Calculated properties

Mo in Im-3m, (111) surface, 6.3 Å film / DFT (PBE) / work function φ 3.9 eV [experiment: work function = 4.3 eV (single crystal, (111) face, thermionic emission)]
Ge1 O4 Si1 in P4̄2₁m, tetragonal, (001) slab, 16.7 Å film / DFT (PBEsol) / electron affinity 5.4 eV
Al2 Ga1 In3 S2 Se4 in Cm, monoclinic / SevenNet-l3i5+D3(BJ) (machine-learned potential) / Voigt–Reuss–Hill shear modulus 11.76 GPa / isotropic Young's modulus in the Voigt–Reuss–Hill (VRH) scheme 30.81 GPa / highest phonon frequency at q = 0 for the cell used in the calculation 373.5 1/cm / alloy formation enthalpy from the Cm parent compounds In₃Ga₃S₂Se₄ and In₃Al₃S₂Se₄ -4.120 meV per atom
stannite Cu₂ZnSnS₄, neutral antisite Zn on the Sn sublattice, 32-atom cell / HSEsol (remark: doubtful) / calculated largest gap near EF 0.514 eV / total spin magnetic moment of the cell 2 Bohr magnetons
3C-AlN, (110) slab, 15.5 Å film / LAK / electron affinity 2.6 eV [experiment: AlN (phase not stated): electron affinity = 1.9 eV (clean surface, approximate)]
Mo1 Pb2 in P6₄22, hexagonal, (0001) slab, 7.6 Å film / DFT (PBEsol) / ⟨dNN⟩ 2.763 Å / slab thickness d between the centres of the outermost atoms 5.740 Å / minimum nearest-neighbour distance 2.419 Å
Ir1 S1 Sb1 in Pmn2₁, orthorhombic, (100) slab, 5.8 Å film / DFT-LDA / surface energy per unit area 1.7 J m-2
Bi2Se3 in Pnma, Cr substituting for Bi (site 1 of 2), 12.5% Cr / PBE+D3(BJ) / a 11.62 Å / unit-cell parameter b 4.013 Å / c-axis length 11.48 Å / average bond length at the dopant site (7 nearest neighbors) 2.859 Å / relative variation of the volume per atom -2.493 %